Zr5GeSb3 (space group P63/mcm), Ga substituting for Ge, 1 in 4 by HSE06 => D(E) averaged from about 0.4 eV below to about 0.4 eV above E_F 0.364 states/eV per atom
huntite-type Al3B4EuO12, fluorine-for-oxygen substitution (FO) (site 2 of 3), 1 in every 24 substituted by PBEsol => D(E) averaged from about 0.4 eV below to about 0.4 eV above E_F 0.436 states/eV per atom, spin polarization near the Fermi level 100 %, total spin moment per cell 13 μ_B, highest spin magnetic moment among all atomic sites 6.363 μ_B
Ag4GaSn (space group C2/m), neutral Ga vacancy, 24-atom cell by PBEsol => D(E) averaged from about 0.4 eV below to about 0.4 eV above E_F 0.302 states/eV per atom
BaAuCu (space group P-6m2) by r²SCAN+SOC (remark: doubtful) => D(E) averaged from about 0.4 eV below to about 0.4 eV above E_F 0.396 states/eV per atom
Pd2SnSe3 (space group P-3), neutral Pd interstitial, 36-atom cell by PBEsol => D(E) averaged from about 0.4 eV below to about 0.4 eV above E_F 0.482 states/eV per atom
NbS6Sn2 (space group C2/m) by rev-vdW-DF2 => D(E) averaged from about 0.4 eV below to about 0.4 eV above E_F 0.289 states/eV per atom
Sn2Si9C (space group P3m1), P substituting for Si (site 6 of 9), 1 in 27 by PBEsol => D(E) averaged from about 0.4 eV below to about 0.4 eV above E_F 0.227 states/eV per atom
Ag4LaZn8 (space group C2/m), neutral zinc self-interstitial (Zn_i), supercell of 26 atoms by vdW-DF => D(E) averaged from about 0.4 eV below to about 0.4 eV above E_F 0.359 states/eV per atom